Computed values

zinc-blende gallium arsenide, pair made of N incorporated on the As sublattice and Se incorporated on the As sublattice, charge +1, atom: N with 4 Ga at 2.03 to 2.09 Å, part of the defect; r2SCAN ΔSCF (remark: such values missed their lab check; one k-point can split like atoms by about 0.3 eV); N 1s XPS chemical shift vs. N on the As site (q = 0): 0.29 eV; initial-state contribution to the N 1s core-level shift relative to substitutional N on the As site in charge state 0: 0.28 eV; final-state relaxation contribution to the N 1s BE shift (reference: N on the As sublattice at charge 0): 0.01 eV
hydroxylated hexagonal La2O3(0001) (10.0 OH/nm²), Ti atom (in C4H12N2Ti; bonded to 2 N, and to 2 O of the surface) of the adsorbed product of the step O-H* + O-Ti(NMe2)3* → (O)2Ti(NMe2)2* + HNMe2 (earlier: Ti(NMe2)4 binds at O-H and loses NMe2 as HNMe2), coverage 0.83 per nm²; r2SCAN+rVV10 (remark: one of several forms of this termination; the surface is metastable, as it has a lower form; the product may have lower forms); r(Ti-N): 1.97 Å; bond length between adsorbate Ti and surface O: 1.77 Å; Δz above the uppermost heavy atom of the adsorbate-free surface: 1.1 Å
gas-phase ion-pair formation e⁻ + BCl2(dmp) → BCl2⁻ + dmp⁺ (rearranged) + e⁻, dmp: 3-dimethylaminopropyl; CCSD(T)//ωB97X-D3(BJ) (remark: not checked against measurements); thermochemical onset at 0 K: 8.98 eV
alpha-AlF3 (01-12) slab with one surplus AlF3 formula unit on the surface, reaction Al(tfac)2* + F* + Htfac(g) → Al(tfac)3* + HF(g) (tfac = trifluoroacetylacetonate) at the added Al atom (originally bonded to 5 F), 1.92 nm² cell; ωB97M-V//r2SCAN+rVV10 (remark: not checked against measurements; a state may be metastable); reaction energy of the ligand's uptake: -0.27 eV
monoclinic (P21/c) Hf0.5Zr0.5O2 with Sc on 6.25% of the cation sites and P on 6.25% of the cation sites, stress-free, one quasi-random Hf14Zr14Sc2P2O64 cell; r2SCAN+rVV10; average transverse effective charge Z*T of Sc: 3.98 e; average transverse effective charge Z*T of Hf: 5.18 e; average transverse effective charge Z*T of Zr: 5.22 e; average transverse effective charge Z*T of P: 4.04 e; average transverse effective charge Z*T of O: -2.52 e
hydroxylated β-Ga2O3(010) with 5.8 terminal and 5.8 bridging OH/nm², reaction O-H* + Sn(iPr)(NMe2)3 → O-Sn(iPr)(NMe2)2* + HNMe2 (first ligand exchange), 1.37 nm² cell; rev-vdW-DF2//r2SCAN+rVV10 (remark: not checked against measurements); adsorption energy of the reactant before it reacts (negative values mean binding): -1.27 eV; ΔE_rxn from the separated reactants to the separated products: -1.24 eV; E_rxn at the most stable site found (separated products vs. separated reactants): -1.08 eV; reaction energy to the adsorbed product state, referenced to the separated reactants, before desorption: -1.57 eV; desorption energy of the volatile product: 0.33 eV
orthorhombic (Pca2_1) Hf0.5Zr0.5O2(001) ferroelectric capacitor with Ta-terminated TaN(111) electrodes at zero bias, 8 cation planes thick, ordered alloy, rock-salt TaN strained to fit the film, abrupt single-domain model, polarization counted from cubic fluorite, with 1/2 O removed and 1/2 N added for each outermost cation at its top interface, polarized toward the top interface; r2SCAN+rVV10 (remark: not checked against measurements; an electrode reconstructed; a band edge is near the Fermi level in r2SCAN+rVV10, so carriers may spill into the film); out-of-plane polarization Pz of the film's central structure, evaluated at zero field with cubic fluorite as the reference: 45.7 μC/cm2; electric displacement at the centre of the film: 43.7 μC/cm2
intermediate of the gas-phase protolysis Ru(C2H5)Cp(CO)2 + CH3CH(CH3)OH → Ru(CH3CH(CH3)O)Cp(CO)2 + C2H6, singlet, in which the incoming O or N is bound to a CO's carbon, off the path; PBE0-D3(BJ)//ωB97X-D3(BJ) (remark: not checked against measurements); H − H(separated reactants) at 298 K: 40.7 kJ mol⁻¹